Computed values

r2SCAN (VASP) run on SiC [P63mc], Ge on Si's site at the single Shockley stacking fault (3,1) on (0001), 4H stacking, Zhdanov indices ordered towards the Si face, total charge 0 e (remark: not checked against measurements) finished: ΔE_seg = E(site nearest fault plane) − E(bulk hexagonal site) = 0.020 eV, minimum segregation energy near the stacking fault (bulk h-site reference, negative for binding) = 0.001 eV
HSE06 on r2SCAN geometries (VASP) run on Si [Fd-3m], Ga on Si's site at the coherent twin boundary on (111), q = -1 (remark: not checked against measurements) finished: segregation energy at the site closest to the fault plane (negative = bound) = -0.026 eV
HSE06 on r2SCAN geometries run on GaN [P63mc], As on Ga's site at the extrinsic stacking fault on (0001), charge 0 (remark: not checked against measurements; a lower structure may be missing) finished: segregation energy at the site closest to the fault plane (negative = bound) = 0.145 eV, segregation energy at the lowest-energy site near the fault (negative = bound) = -0.107 eV
PBEsol on rescaled r2SCAN geometries (VASP) run on GaAs [F-43m], Si on As's site at the extrinsic stacking fault on (111), charge -1 (remark: not checked against measurements; uncertain by about 0.005 eV from the potential step across the fault) finished: dopant segregation energy at the site closest to the fault plane, taken from the side of the polar fault with the lower dopant energy, negative values meaning segregation is favored = 0.009 eV, dopant segregation energy at the most favorable site near the fault, taken from the side of the polar fault with the lower dopant energy, negative values meaning segregation is favored = 0.008 eV
DFT-r2SCAN run on Ir [Fm-3m], As on Ir's site at the top of the slip by 1/6[11-2] on (111) (remark: not checked against measurements) finished: segregation energy at the site closest to the fault plane (negative = bound) = -0.422 eV, Δγ per 1% of sites (dilute random solution estimate) = -26.2 mJ/m²
r2SCAN+rVV10 on rescaled rev-vdW-DF2 geometries run on Sn substituting for one Si atom in the top layer of the Co/Si-terminated CoSi(100) surface (remark: the same calculation in rev-vdW-DF2 missed its lab check on pure metals; the slab may have a lower magnetic state) finished: E_seg (vs. equivalent site 4.4 Å deep, negative when this site is preferred) = -2.31 eV
RPBE on r2SCAN geometries run on Ru [P63/mmc], Zn on Ru's site at the top of the slip by 1/3[-12-10] on (10-10) (remark: not checked against measurements) finished: segregation energy at the site closest to the fault plane (negative = bound) = -0.369 eV, segregation energy at the lowest-energy site near the fault (negative = bound) = -0.501 eV
HSE06 on r2SCAN geometries (VASP) run on InSb [F-43m], Ge on Sb's site at the intrinsic stacking fault on (111), charge -1 (remark: not checked against measurements; uncertain by about 0.005 eV from the potential step across the fault) finished: dopant segregation energy at the site closest to the fault plane, taken from the side of the polar fault with the lower dopant energy, negative values meaning segregation is favored = 0.033 eV, dopant segregation energy at the most favorable site near the fault, taken from the side of the polar fault with the lower dopant energy, negative values meaning segregation is favored = 0.009 eV
r2SCAN+rVV10 on rescaled rev-vdW-DF2 geometries run on B substituting for one Ti atom at a depth of 1.0 Å in Si-terminated C54 TiSi2(111), a < b < c setting, B relaxes off-site (remark: the same calculation in rev-vdW-DF2 missed its lab check on pure metals; the clean surface is partly reconstructed; a host atom moved far off its site; reference state: metastable, as the impurity lies lower away from the site) finished: E_seg (vs. equivalent site 4.7 Å deep, negative when this site is preferred) = -1.84 eV
DFT-r2SCAN run on Cu [Fm-3m], interstitial He at the extrinsic stacking fault on (111) (remark: not checked against measurements) finished: ΔE_seg, most favourable site in the fault, negative values favouring segregation = -0.055 eV
HSE06 on r2SCAN geometries (VASP) run on GaP [F-43m], Al on Ga's site at the coherent twin boundary on (111), twinned by rotation, not reflection, net charge 0 (remark: not checked against measurements) finished: segregation energy at the site closest to the fault plane (negative = bound) = 0.000 eV, segregation energy at the lowest-energy site near the fault (negative = bound) = -0.008 eV
PBEsol on r2SCAN geometries run on Al [Fm-3m], Mn on Al's site at the top of the slip by 1/6[11-2] on (111) (remark: not checked against measurements; this method finds another magnetic state) finished: segregation energy at the site closest to the fault plane (negative = bound) = 0.138 eV, segregation energy at the lowest-energy site near the fault (negative = bound) = -0.012 eV
rev-vdW-DF2 run on As in place of one Si atom 3.1 Å below the Ni-terminated δ-Ni2Si(100) surface, axes b < a < c (remark: this method missed its lab check on pure metals; run without spin, though it may be magnetic) finished: E_seg (vs. equivalent site 3.5 Å deep, negative when this site is preferred) = -0.04 eV
r2SCAN+rVV10 on rescaled rev-vdW-DF2 geometries run on O in place of one Ni atom 0.5 Å below the Ni/Si-terminated NiSi(111) surface, axes b < a < c, O relaxes off the site (remark: the same calculation in rev-vdW-DF2 missed its lab check on pure metals; reference state: a whole plane shifted sideways, so it may depend on the slab's size) finished: E_seg (vs. equivalent site 4.0 Å deep, negative when this site is preferred) = -2.06 eV
rev-vdW-DF2 run on Cl substituting for one Sc atom at a depth of 2.6 Å in Sc-terminated ScSi(010), axes c < a < b, Cl relaxes off the site (remark: this method missed its lab check on pure metals; run without spin, though it may be magnetic; a whole plane shifted sideways, so it may depend on the slab's size; reference state: metastable, as a structure with a displaced host atom lies over 1 eV lower) finished: E_seg (vs. equivalent site 4.8 Å deep, negative when this site is preferred) = 0.02 eV
RPBE on rescaled r2SCAN geometries (VASP) run on Al3Sc [Pm-3m], W on Sc's site at the antiphase boundary on (111), rigid-body shift (1/2)[1-10] (remark: not checked against measurements; the reference site may not be converged) finished: segregation energy at the site closest to the fault plane (negative = bound) = -0.786 eV
RPBE on r2SCAN geometries run on NiAl [Pm-3m], Sc on Ni's site at the antiphase boundary on (110), R = 1/2[1-11], after in-plane sliding away from the ideal structure (remark: not checked against measurements) finished: segregation energy at the site closest to the fault plane (negative = bound) = -0.519 eV
DFT-r2SCAN run on Zr [P63/mmc], Ni on Zr's site at the I2 stacking fault on (0001) (remark: not checked against measurements; a lower structure may be missing) finished: segregation energy at the site closest to the fault plane (negative = bound) = -0.052 eV, segregation energy at the lowest-energy site near the fault (negative = bound) = -0.244 eV
RPBE on r2SCAN geometries run on Ta [Im-3m], Ca on Ta's site at the top of the slip by 1/2[1-11] on (110) (remark: not checked against measurements) finished: segregation energy at the site closest to the fault plane (negative = bound) = -0.539 eV
DFT-r2SCAN run on W [Im-3m], Cd on W's site at the coherent twin boundary on (112) (remark: not checked against measurements) finished: segregation energy at the site closest to the fault plane (negative = bound) = -0.171 eV, segregation energy at the lowest-energy site near the fault (negative = bound) = -0.455 eV
DFT-r2SCAN run on InP [F-43m], Ti on In's site at the antiphase boundary on (110), after a lateral shift from the ideal structure, charge state +1 (remark: not checked against measurements; the reference site may not be converged) finished: segregation energy at the site closest to the fault plane (negative = bound) = 0.656 eV, segregation energy at the lowest-energy site near the fault (negative = bound) = -0.005 eV
PBEsol on rescaled r2SCAN geometries (VASP) run on Ge [Fd-3m], C on Ge's site at the coherent twin boundary on (111), q = 0 (remark: not checked against measurements) finished: segregation energy at the site closest to the fault plane (negative = bound) = 0.028 eV, segregation energy at the lowest-energy site near the fault (negative = bound) = -0.016 eV
PBEsol on r2SCAN geometries run on TiN [Fm-3m], Mn on Ti's site at the top of the slip by 1/2[1-10] on (110) (remark: not checked against measurements; this method finds another magnetic state) finished: segregation energy at the site closest to the fault plane (negative = bound) = -0.778 eV
DFT-r2SCAN run on Rh [Fm-3m], As on Rh's site at the top of the slip by 1/6[11-2] on (111) (remark: not checked against measurements) finished: segregation energy at the site closest to the fault plane (negative = bound) = -0.234 eV, Δγ per 1% of sites (dilute random solution estimate) = -14.6 mJ/m²